[r²SCAN] orthorhombic PdSn(110) slab, film 9.9 angstroms in thickness: average nearest-neighbor distance = 2.638 Å, z_max − z_min of the slab's atomic positions = 9.160 Å, shortest interatomic distance = 2.581 Å